First-principles data

| crystal | symmetry | system | method | remark | largest on-site spin moment [Bohr magnetons] |
|---|---|---|---|---|---|
| Cs₅F₄Cl | C2/m | neutral hydrogen at an interstitial site (Hᵢ), 30-atom cell | HSE06 | - | 0.020 |
| Ta2O5 | Pmmn | Cr substituting for Ta, 6.25% Cr | HSE06 | doubtful: differences from other cells or methods may come from unequal k-meshes, smearings or other settings | 0.998 |